Simulation summary

WMo3S7Te [P3m1] (-2% biaxial strain in the (0001) plane) was studied in PBE+D3(BJ), where its total energy per atom referenced to zero strain equals 13.45 meV per atom and its mean in-plane stress (negative in compression) equals -5.931 GPa.
Within PBEsol, InGaP2 [P3m1] (+2% uniaxial strain along [0001]) is found to have a total energy per atom referenced to zero strain of 3.765 meV per atom and a uniaxial tensile stress (negative in compression) of 2.832 GPa.
HfTeF2 [P4/mmm] (-2% equibiaxial strain in (001)) was studied in TPSS, where its total energy per atom referenced to zero strain equals 16.38 meV per atom and its mean in-plane stress (negative in compression) equals -5.173 GPa.
Within SevenNet-0 (machine-learned potential), SiO2 [P6222] (+1.2% biaxial strain in the (0001) plane) is found to have a total energy per atom referenced to zero strain of 1.735 meV per atom and a mean in-plane stress (negative in compression) of 1.651 GPa.
Co2SrP2 [I4/mmm] (+0.8% uniaxial deformation along [001]) was studied in CHGNet 0.3.0 (machine-learned potential), where its total energy per atom referenced to zero strain equals 0.154 meV per atom and its uniaxial tensile stress (negative in compression) equals 0.336 GPa.
As2O5 [Fdd2] (+1.2% equibiaxial strain in (100)) was studied in MACE-MPA-0 (machine-learned potential), where its total energy per atom referenced to zero strain equals 0.569 meV per atom and its mean in-plane stress (negative in compression) equals 0.444 GPa.
Sc2GeSiO7 [Cm] (-0.8% biaxial strain in the (001) plane) was studied in rigid-ion Morse (force field), where its total energy per atom referenced to zero strain equals 1.024 meV per atom and its mean in-plane stress (negative in compression) equals -1.708 GPa.
FeMnLi2O4 [P2] (-0.75% uniaxial deformation along [010]) was studied in PET-OMat-S (machine-learned potential), where its total energy per atom referenced to zero strain equals 0.255 meV per atom and its uniaxial tensile stress (negative in compression) equals -1.123 GPa.
Within WC, a freestanding sheet of WS2 (under an in-plane biaxial strain of +0.8%) is found to have a total energy per atom referenced to zero strain of 2.057 meV per atom and a mean in-plane 2D stress (positive = tensile) of 1.385 N/m.
Within PBEsol, ilmenite-type LiNbO3 [R-3] (+2.4% biaxial strain in the (0001) plane) is found to have a total energy per atom referenced to zero strain of 12.20 meV per atom and a mean in-plane stress (negative in compression) of 7.109 GPa.
NbZrHf2O8 [Pmm2] (-1.5% equibiaxial strain in (001)) was studied in SevenNet-l3i5 (machine-learned potential), where its total energy per atom referenced to zero strain equals 8.506 meV per atom and its mean in-plane stress (negative in compression) equals -8.020 GPa.
SnCu2Ag [Pmm2] (uniaxial ε_[001] = -2.25%, ε⊥ = 0) was studied in PET-OMat-S (machine-learned potential), where its total energy per atom referenced to zero strain equals 2.534 meV per atom and its uniaxial tensile stress (negative in compression) equals -2.302 GPa.
MgZnSiGeO6 [R3] (-1.5% biaxial strain in the (0001) plane) was studied in PBE, where its total energy per atom referenced to zero strain equals 6.596 meV per atom and its mean in-plane stress (negative in compression) equals -7.412 GPa.
MgZn5O6 [P3m1] (-1.5% uniaxial strain along [1-100]) was studied in PBEsol, where its total energy per atom referenced to zero strain equals 1.043 meV per atom and its uniaxial tensile stress (negative in compression) equals -1.766 GPa.
Within PBEsol, Zn3CdS3Se [R3m] (+1% equibiaxial strain in (0001)) is found to have a total energy per atom referenced to zero strain of 1.594 meV per atom and a mean in-plane stress (negative in compression) of 1.337 GPa.
SnZnO3 [R3c] (+0.75% uniaxial deformation along [0001]) was studied in PET-OMAD-S (machine-learned potential), where its total energy per atom referenced to zero strain equals 0.346 meV per atom and its uniaxial tensile stress (negative in compression) equals 1.296 GPa.
Within PET-OMat-S (machine-learned potential), Ni2PtCo2 [R-3m] (+1.6% equibiaxial strain in (0001)) is found to have a total energy per atom referenced to zero strain of 8.164 meV per atom and a mean in-plane stress (negative in compression) of 6.546 GPa.
SnTi2Ba3O9 [Cmm2] (-1.2% uniaxial deformation along [010]) was studied in SevenNet-l3i5 (machine-learned potential), where its total energy per atom referenced to zero strain equals 1.485 meV per atom and its uniaxial tensile stress (negative in compression) equals -2.870 GPa.
Within PET-MAD-S 1.6 (machine-learned potential), PdTi3Si4 [Pm] (+1% equibiaxial strain in (001)) is found to have a total energy per atom referenced to zero strain of 1.877 meV per atom and a mean in-plane stress (negative in compression) of 2.003 GPa.
Within PBE+D3(BJ), Cu2InAlS4 [I-4] (-2% biaxial strain in the (001) plane) is found to have a total energy per atom referenced to zero strain of 3.838 meV per atom and a mean in-plane stress (negative in compression) of -1.579 GPa.
Within SevenNet-0 (machine-learned potential), CuSr2O3 [Immm] (+1.5% uniaxial deformation along [010]) is found to have a total energy per atom referenced to zero strain of 1.372 meV per atom and a uniaxial tensile stress (negative in compression) of 1.960 GPa.
GeSi2O6 [C222] (+2% uniaxial strain along [010]) was studied in PBE, where its total energy per atom referenced to zero strain equals 1.475 meV per atom and its uniaxial tensile stress (negative in compression) equals 1.768 GPa.
Within PET-OMAD-S (machine-learned potential), Ir2B3 [C2/m] (-1.5% uniaxial deformation along [001]) is found to have a total energy per atom referenced to zero strain of 2.003 meV per atom and a uniaxial tensile stress (negative in compression) of -4.304 GPa.
Within PBEsol, Cd2SSe [P-6m2] (+1.2% equibiaxial strain in (0001)) is found to have a total energy per atom referenced to zero strain of 2.103 meV per atom and a mean in-plane stress (negative in compression) of 1.337 GPa.
Within PET-MAD-S 1.6 (machine-learned potential), Ta2O5 [Pmm2] (+1% equibiaxial strain in (001)) is found to have a total energy per atom referenced to zero strain of 2.643 meV per atom and a mean in-plane stress (negative in compression) of 3.503 GPa.
NiPdPtRu [Pmmm] (strained +4.5% in shear between [001] and [010]) was studied in PET-OMAD-S (machine-learned potential), where its total energy per atom referenced to zero strain equals 11.24 meV per atom and its shear stress equals 5.974 GPa.
Within r2SCAN+rVV10, 3R graphite (C) (+1% equibiaxial strain in (0001)) is found to have a total energy per atom referenced to zero strain of 6.647 meV per atom and a mean in-plane stress (negative in compression) of 12.25 GPa.
Within PET-MAD-S 1.6 (machine-learned potential), W3Mo2N5 [P-6m2] (+1.6% uniaxial strain along [11-20], other dimensions held) is found to have a total energy per atom referenced to zero strain of 3.716 meV per atom and a uniaxial tensile stress (negative in compression) of 7.334 GPa.
Within MACE-MPA-0 (machine-learned potential), TiPt2CoSi4 [Pm] (+0.75% uniaxial strain along [010]) is found to have a total energy per atom referenced to zero strain of 0.200 meV per atom and a uniaxial tensile stress (negative in compression) of 0.586 GPa.
Ba2TiSnO6 [Fm-3m] (+1.6% biaxial strain in the (001) plane, other dimensions held) was studied in PET-OMat-S (machine-learned potential), where its total energy per atom referenced to zero strain equals 7.191 meV per atom and its mean in-plane stress (negative in compression) equals 4.982 GPa.
Within PET-OMat-S (machine-learned potential), hcp Re [P63/mmc] (+2% biaxial strain in the (11-20) plane) is found to have a total energy per atom referenced to zero strain of 20.72 meV per atom and a mean in-plane stress (negative in compression) of 11.17 GPa.
Ge3SiO8 [C2/m] (+0.75% shear strain between [100] and [010]) was studied in rigid-ion Morse (force field), where its total energy per atom referenced to zero strain equals 0.257 meV per atom and its shear stress equals 1.205 GPa.